Q: What does optB88-vdW+U give for CdHgZn₂S₄ (Cm) (at 6 GPa)?
A: The theoretical energy band gap is 1.24 eV.

Q: What does HSE06+D3(BJ) give for CdSbO₂F (P2₁/m) (biaxial ε∥ = +0.5%, (100) plane)?
A: The mean atomic volume is 15.1 Å^3/atom.

Q: What does r²SCAN give for Ru4TiO8 (C2/m)?
A: The E_f is -1.30 eV atom⁻¹.

Task: estimate the GGA-PBEsol result for Mg₂ZrS₄ (C2/m).
Answer: polycrystalline transverse sound velocity 2.288 km s⁻¹ and Debye temperature from elastic wave velocities 271.7 K

Q: What does GGA-PBEsol give for chalcostibite CuSbS2 (Pnma) (-1.5% biaxial strain in the (001) plane)?
A: The strain energy is 3.118 meV/atom and the mean in-plane stress (negative in compression) is -1.698 GPa.

Q: What does r2SCAN+D3(BJ) give for InGaSSe (P3m1) (biaxial ε∥ = -1.5%, (0001) plane)?
A: The lattice constant a is 3.742 Å, the c-axis lattice parameter is 8.211 Å, the density is 4.929 g/cm^3, the mean NN distance is 2.483 Å, the smallest first-neighbour distance of selenium is 2.585 Å and the first-shell Se bond distance (max.) is 2.585 Å.

Task: estimate the GW (G0W0 from r2SCAN) result for ScAgO₂ (P6₃/mmc) (at 8 GPa).
Answer: theoretical direct band gap 4.070 eV

Q: What does Hartree-Fock give for LiFeHf2O6 (R3) (on the lattice of LiFeTi2O6)?
A: The magnetic moment is 0.50 Bohr magnetons per atom.

Q: What does DFT-LDA give for AgGa2AsTe2 (I-4m2)?
A: The theoretical energy band gap is 0.00 eV.

Q: What does GGA-PBEsol give for Mg5ZnSe6 (Cm)?
A: The mean atomic volume is 25.5 Å^3/atom.

Task: estimate the GGA-PBEsol result for TaZrSi (Fmmm) (remark: doubtful: it relaxed to a cell whose proportions differ from the given one's by over 8%).
Answer: E_f -0.73 eV atom⁻¹

Q: What does HSE give for TaIr₃ (P6₃/mmc) (lattice parameters set to TaNi₃ values)?
A: The mean density of states in a window of roughly ±0.2 eV centred on EF is 0.220 states/eV per atom.

Q: What does GGA-PBEsol give for Cs₂SiCl₅Br (I4mm)?
A: The mean atomic volume is 29.8 Å^3/atom.

Q: What does PET-OMat-S (machine-learned potential) give for VPt2Ni2 (C2/m)?
A: The E_f is -0.34 eV atom⁻¹.

Q: What does HISS give for RhAs (rhodium monoarsenide) (P6₃/mmc) (lattice parameters set to RhSb values)?
A: The theoretical energy band gap is 0.00 eV.
In experiments on unstrained RhAs (B31, Pnma), the band gap is 0 eV (a metal, no gap).

Task: estimate the MS-B86bl result for SrCd₅Se₆ (C2/m).
Answer: mean atomic volume 24.8 Å^3/atom